Q: What does r2SCAN give for the Σ3 (110)/(114)[1-10] asymmetric tilt grain boundary in diamond-cubic C (remark: from thin grains and few k-points, so it can be tenths of an eV off; the two grains' band edges are offset, which narrows the gap; may depend on the cell's size)?
A: The energy of the highest occupied state relative to the bulk valence-band top is -0.01 eV and the lowest empty level relative to the bulk CBM is -2.37 eV.

Task: estimate the r2SCAN result for the Σ37 (743)[-111] symmetric tilt grain boundary in diamond-cubic Si (remark: from thin grains and few k-points, so it can be tenths of an eV off; may depend on the cell's size).
Answer: energy of the highest occupied state relative to the bulk valence-band top -0.11 eV and lowest empty level relative to the bulk CBM 0.10 eV

Q: What does r2SCAN give for the Σ43 (335)[1-10] symmetric tilt grain boundary in diamond-cubic Ge (remark: from thin grains and few k-points, so it can be tenths of an eV off; may depend on the cell's size)?
A: The energy of the highest occupied state relative to the bulk valence-band top is -0.22 eV and the lowest empty level relative to the bulk CBM is -0.11 eV.

Q: What does r2SCAN give for the asymmetric Σ3 [1-10] tilt boundary in NaCl-type MgO with (55-7) of one grain facing (-1-13) of the other (remark: from thin grains and few k-points, so it can be tenths of an eV off; the two grains' band edges are offset, which narrows the gap)?
A: The energy of the highest occupied state relative to the bulk valence-band top is 0.31 eV and the lowest empty level relative to the bulk CBM is -1.48 eV.

Q: What does r2SCAN give for a (120) twinning interface in monoclinic ZrO₂ (remark: from thin grains and few k-points, so it can be tenths of an eV off)?
A: The energy of the highest occupied state relative to the bulk valence-band top is 0.07 eV and the lowest empty level relative to the bulk CBM is 0.10 eV.